- Si, substitutional gold impurity paired with a substitutional antimony impurity, charge 0, spin 1, about C3v symmetry, nucleus: Au with 3 Si at 2.39 to 2.40 Å and 1 Sb at 2.62 Å, part of the defect and with the most spin: r2SCAN on HSE06 geometries (remark: the ground state is unsure) ∫(ρ↑ − ρ↓) dV over the atom's Voronoi cell 0.343 electrons
- HfO2 (Pca21), Si on Hf's site next to Ti on Hf's site, charge -3, spin 3/2, about C1 symmetry, nucleus: Ti with 7 O at 2.19 to 2.40 Å, part of the defect and with the most spin: r2SCAN on HSE06 geometries (remark: a state with opposed spins is lower; the ground state is unsure; the electron may be partly the host's own) ∫(ρ↑ − ρ↓) dV over the atom's Voronoi cell 1.600 electrons
- 4H-SiC, vanadium substituting for silicon paired with a hydrogen interstitial, 4H polytype, charge 0, spin 1, on the quasi-cubic site of Si, about Cs symmetry, nucleus: Si with 4 C at 1.84 to 1.93 Å, 2.73 Å from the atom with the most spin, mean of 2 alike: HSE06 ∫(ρ↑ − ρ↓) dV over the atom's Voronoi cell 0.015 electrons, PAW-sphere s spin population of the atom 0.004 electrons, integrated p spin density inside the atomic PAW sphere 0.002 electrons, d contribution to the site's PAW-sphere spin magnetisation 0.004 electrons
- rutile SnO2 (P42/mnm), indium substituting for tin, charge +1, spin 1, about C2v symmetry, nucleus: Sn with 6 O at 2.04 to 2.07 Å, 4.76 Å from the atom with the most spin, mean of 2 alike: r2SCAN on HSE06 geometries ∫(ρ↑ − ρ↓) dV over the atom's Voronoi cell -0.001 electrons
- HfZrO4 (Pc), Ga on Hf's site next to Ta on Hf's site, polar orthorhombic phase, Hf and Zr in alternate (001) planes, charge -1, spin 1/2, about C1 symmetry, nucleus: Ta with 7 O at 1.98 to 2.33 Å, part of the defect and with the most spin: PBEsol on HSE06 geometries ∫(ρ↑ − ρ↓) dV over the atom's Voronoi cell 0.542 electrons
- beta-Si3N4 (P63/m), boron substituting for silicon paired with magnesium substituting for silicon, charge -2, spin 1/2, about Cs symmetry, nucleus: Si with 4 N at 1.72 to 1.74 Å, 1.74 Å from the atom with the most spin: PBEsol on HSE06 geometries ∫(ρ↑ − ρ↓) dV over the atom's Voronoi cell 0.015 electrons
- alpha-quartz SiO2 (P3221), magnesium substituting for silicon paired with a lithium interstitial, charge 0, spin 1/2, about C1 symmetry, nucleus: Si with 4 O at 1.59 to 1.67 Å, 1.67 Å from the atom with the most spin: PBEsol on HSE06 geometries ∫(ρ↑ − ρ↓) dV over the atom's Voronoi cell -0.007 electrons
- monoclinic ZrO2 (P21/c), molybdenum substituting for zirconium, charge 0, spin 1, about C1 symmetry, nucleus: Zr with 7 O at 2.06 to 2.26 Å, 3.45 Å from the atom with the most spin: HSE06 ∫(ρ↑ − ρ↓) dV over the atom's Voronoi cell 0.004 electrons, PAW-sphere s spin population of the atom 0.001 electrons, d contribution to the site's PAW-sphere spin magnetisation 0.002 electrons